First-principles data

compound & space group & system & method & remark & ΔE$_f$ [eV] \\
\hline
MgCdTe2 & C2/m & neutral Mg-on-Cd antisite, 48-atom cell, from the pure elements & GAM & doubtful: it includes the strain energy of another functional's geometry & -0.46 \\